Calculated properties

formula & space group & system & theory & remark & result \\
\hline
amorphous SiO2 with 4.1 OH per nm² & - & band of the antisymmetric Si-O stretch of O bonded to C and Si (mixed with the O-C stretch of CH3 bonded to O; one mode per cell) at the reacting site after the step O-H* + Si(nPr)(OMe)3 → O-Si(OMe)3* + C3H8, 1.5 nm² cell & rev-vdW-DF2 & not checked against measurements; one small patch, and a learned potential made the glass; the product may have lower forms & integrated IR absorption intensity per cell, polarised along the surface normal 63 km/mol \\
cluster of 3 Zn atoms on a 1L h-BN sheet & - & lowest-energy geometry found, no chemical reaction with the support & rev-vdW-DF2 & the same calculation in r2SCAN+rVV10 missed its lab check & binding energy per atom relative to isolated adatoms (positive = bound) 0.06 eV; dissociation energy for loss of one atom as an isolated adatom 0.15 eV; formation energy per metal atom (reference: bulk metal) 0.92 eV; cohesive energy per atom of the adsorbed cluster, including its bonding to the surface, vs. free atoms (positive = bound) 0.18 eV \\
non-crystalline Ga-Zn oxide of metal composition Ga:Zn = 1:5 & - & O atom (bonded to 3 Zn at 1.90 to 1.93 Å), sample 3, generated by quenching, no defect introduced & r2SCAN with semicore states & such values missed their lab check; a learned potential made the glass & ¹⁷O quadrupolar coupling constant C_Q 4.30 MHz \\
hydroxylated monoclinic HfO₂ (1̄11) facet with 2.3 terminal OH and 2.3 μ-OH groups per nm² & - & surface Hf atom (bonded to 6 O and H; 1.6 Å below the adsorbate-free surface's top heavy atom) beside the adsorbed product of the step O-SiH2(NHtBu)* + H2O → O-SiH2(OH)* + tBuNH2 (earlier: SiH2(NHtBu)2 binds at O-H and loses NHtBu as tBuNH2), adsorbed at an areal density of 0.76/nm² & r2SCAN ΔSCF on r2SCAN+rVV10 geometries & its lab check passed, but had no case like this; its calibration, in a metal, may not carry over; the product may have lower forms; less sure for a transition metal in a compound & Hf 4f7/2 BE (vs. E_vac of the adsorbate-free surface, one-point calibration to experiment) 21.34 eV \\
hydroxylated bixbyite In2O3(111), with 3.4 bridging OH per nm² & - & F atom (in F5W; bonded to W; F-W 1.84 Å; one of 2 alike) of the adsorbed product of the step O-H* + WF6 → O-WF5* + HF, coverage 0.56 per nm² & r2SCAN+rVV10 & the product may have lower forms & height relative to the topmost heavy atom of the surface before adsorption 3.0 Å \\
non-crystalline In-Zn oxide of metal composition In:Zn = 5:1 & - & In atom (bonded to 5 O and 1 H; to 5 O without the defect; 1.88 Å from the defect) at interstitial H (charge -1; as H on metal; nearest metals In at 1.9 Å, In at 1.9 Å, In at 3.1 Å, In at 3.3 Å and Zn at 3.4 Å) & r2SCAN & not checked against measurements; a learned potential made the glass; usually not the lowest form at this charge; without the cell's charged background, about 0.2 eV higher per unit of positive charge; with the core hole its sign may differ & In 1s binding energy shift in the initial-state approximation, relative to the In mean in the pristine film -0.69 eV; In 1s binding energy shift in the initial-state approximation, relative to the same atom without the defect -0.46 eV \\
monoclinic zirconia & - & Ge-Al pair (Ge(Zr)–Al(Zr)), q = 0, S = 1/2, approximately C1 symmetry & HSE06 & a lower, rearranged state exists & total spin population on the Al atoms -0.01 electrons; total spin population on the Ge atoms -0.01 electrons; total spin population on the O atoms 1.02 electrons; total spin population on the Zr atoms -0.01 electrons \\
clean Ir(111) & - & band of the rock of CH3 bonded to N (the 3rd highest in wavenumber of 3 such; one mode per cell) at the reacting site before the step SiMe3* → SiMe2* + Me* (earlier: SiMe3(NMe2) dissociates at its bond to NMe2), lateral cell size 1.0 nm² & PBEsol & such values missed their lab check in r2SCAN+rVV10 & harmonic vibrational wavenumber ν̃ 1022 cm^-1 \\
rhodium (Rh) & Fm3̄m & cleavage along a (111) plane doped with Mn at Rh sites, Mn areal density 4.0 nm⁻², i.e. 1 per 4 in-plane primitive cells, uncharged cell, interlayer spacing 2.19 Å at the cut & RPBE on rescaled r2SCAN geometries & the same calculation in r2SCAN missed its lab check & E_seg per Mn atom (bulk → relaxed cleavage surface, negative values weaken cohesion) -0.05 eV; change in relaxed work of separation ΔW_sep/W_sep,0 relative to the pure crystal -0.8 % \\
As vacancy near the interface of Al₀.₂₅Ga₀.₇₅As strained in-plane to the GaAs(001) lattice & - & d = 0.7 Å from interface 1 into GaAs, NN: 4 Ga & HISS & one site in one model; a metastable level in HSE06; the same calculation in HSE06 missed its lab check & (+3/+2) charge transition level above the VBM of GaAs 0.26 eV; (+2/+1) charge transition level above the VBM of GaAs 0.06 eV; (+1/0) charge transition level above the VBM of GaAs 1.00 eV; (0/-1) charge transition level above the VBM of GaAs 0.92 eV \\
ZB indium phosphide & - & In on the P site (In(P)), charge -1, spin 1/2, about Cs symmetry, nucleus: P with 4 In at 2.54 to 2.57 Å, 4.32 Å from the atom with the most spin & PBEsol on HSE06 geometries & - & integrated spin magnetization in the atom's Voronoi volume 0.036 electrons \\
non-crystalline In-Zn oxide of metal composition In:Zn = 1:3 & - & Zn atom (bonded to 4 O; 3.42 Å from the defect) at an O vacancy holding two H (charge +2; as one H on metal and a hydroxyl; the missing O was bonded to 1 In and 3 Zn; nearest metals In at 1.9 Å, Zn at 2.2 Å, Zn at 2.2 Å, Zn at 2.3 Å and In at 3.3 Å) & r2SCAN & not checked against measurements; a learned potential made the glass; without the cell's charged background, about 0.2 eV higher per unit of positive charge; with the core hole its sign may differ & Zn 1s binding energy shift in the initial-state approximation, relative to the Zn mean in the pristine film 0.03 eV; Zn 1s binding energy shift in the initial-state approximation, relative to the same atom without the defect 0.20 eV \\
2H-MoSe₂ (P63/mmc) substitutionally doped with phosphorus to 3.2×10²⁰ cm⁻³ (1% of the selenium sites) & - & ordered uncharged dopants in a bulk layered crystal, r2SCAN+rVV10-optimized lattice of the undoped material, spin-orbit effects ignored & LAK on r2SCAN+rVV10 geometries & not checked against measurements & number of valence-band holes per acceptor 1 \\
BP (F-43m) with C on 3.12% of the P sites (1.3×10²¹ cm⁻³) & - & periodic array of neutral dopants, at the undoped r2SCAN lattice, no spin-orbit coupling & TASK on r2SCAN geometries & not checked against measurements & Ω_cell × rms hole–dopant matrix element Mkk′ for k and k′ 0.69 Å⁻¹ apart at 0.43 eV from the band edge 25 eV Å³ \\
single O vacancy near where Al₂O₃ meets the In-terminated (001) face of InAs & - & 1.1 Å into the amorphous Al2O3 from interface 2, the lower cation-terminated (001) face of InAs against Al2O3, at a site bonded to 2 Al + 1 In & HSE06 & one site in one model; one charge is only metastable; not converged with the cell's size; a lower structure may be missing; this method missed its lab check & (+2/0) charge transition level above the a-Al₂O₃ VBM 2.70 eV; trap level (+2/0) below EC of a-Al₂O₃ 2.74 eV \\
bilayer of GaSe-type In2SSe (S-In-In-Se from the bottom) on InSe in AbbA BaaB stacking & - & anion positions in capital letters, lowest plane first, strained to remove the lattice mismatch & LDA & not checked against measurements & interlayer distance between facing atomic planes 2.899 Å; Δφ (electrostatic potential in vacuum, above minus below) 116.8 mV; in-plane rigid-layer mode frequency 13.3 cm^-1; interlayer breathing mode frequency in the rigid-layer approximation 26.2 cm^-1 \\
alpha-gallium nitride & - & O-Fe pair (O(N)–Fe(Ga)), charge 0, spin 2, about Cs symmetry, nucleus: Ga with 4 N at 1.91 to 1.97 Å, 3.18 Å from the atom with the most spin, mean of 2 alike & DD-PBE0 on HSE06 geometries & - & e²qQ/h for ⁶⁹Ga -10.8 MHz; integrated spin magnetization in the atom's Voronoi volume 0.005 electrons \\
trinickel silicide (Ni₃Si) & Pm3̄m & Ti interstitial defect (Tiᵢ) & PBEsol on r2SCAN geometries & not checked against measurements; it pushes an atom of Ni off its site & heat of solution of Ti from bulk titanium 3.17 eV \\
the gas-phase protolysis Hf(N(CH3)2)4 + CH3CH(CH3)OH → Hf(CH3CH(CH3)O)(N(CH3)2)3 + HN(CH3)2 & - & - & r2SCAN-D4//ωB97X-D3(BJ) & the same calculation in ωB97M-V missed its lab check on activation energies & enthalpic barrier at 298 K from infinitely separated reactants along the singlet reaction path -53.0 kJ mol⁻¹ \\
HfSiO4 & I41/amd & Si on Hf's site next to a vacancy of Hf, charge -1, spin 1/2, about C1 symmetry, nucleus: Hf with 8 O at 1.98 to 2.36 Å, 2.36 Å from the atom with the most spin & DD-PBE0 on HSE06 geometries & - & integrated spin magnetization in the atom's Voronoi volume -0.008 electrons \\
MgZnO₂ & Pmc2₁ & C dopant on an O site (C(O)), ordered alloy, substitution at a 2a site surrounded by 2 magnesium and 2 zinc atoms on average 1.98 Å away, grown to best favour this substitution, with carbon and oxygen chemical potentials of 0 and -3.28 eV referenced to the pure elements & r2SCAN with HSE06 band edges & the host itself is unstable; the chemical potentials are unsure; an unsure finite-size correction; not checked against measurements & formation energy in the +4 charge state with the Fermi level at the valence band maximum -2.06 eV; formation energy in the +3 charge state with the Fermi level at the valence band maximum -0.49 eV \\
amorphous In-Ga-Zn-O (In:Ga:Zn = 1:2:1) & - & O atom (bonded to 1 In, 1 Ga and 2 Zn; to 1 Ga and 2 Zn without the defect; 3.08 Å from the defect) at an O vacancy (charge 0; the missing O was bonded to 1 In, 1 Ga and 1 Zn; nearest metals In at 1.3 Å, Ga at 1.7 Å, Zn at 3.2 Å, In at 3.4 Å and Zn at 3.5 Å) & r2SCAN & such values missed their lab check; a learned potential made the glass; includes a lasting rearrangement of the glass; the sign means little, as η is near 1 & ¹⁷O quadrupolar coupling constant C_Q 4.22 MHz; electric field gradient asymmetry parameter 0.97 \\
α-Al2O3 & R-3c & C on Al's site next to Zr on Al's site, charge -1, spin 1/2, about C1 symmetry, nucleus: Al with 6 O at 1.81 to 2.04 Å, 3.13 Å from the atom with the most spin & DD-PBE0 on HSE06 geometries & this charge is never the stable one; the isotropic part lacks core polarization & isotropic component of the aluminum-27 hyperfine interaction 16.7 MHz; ²⁷Al dipolar hyperfine coupling b (A∥ = a_iso + 2b) 1.72 MHz \\
solid CoF₂ & P42/mnm & etch reaction CoF2(s) + Hacac(g) → CoF(acac)(g) + HF(g) & RPBE//r2SCAN+rVV10 & only r2SCAN+rVV10 has a lab check's verdict & overall reaction energy per removed atom 0.87 eV \\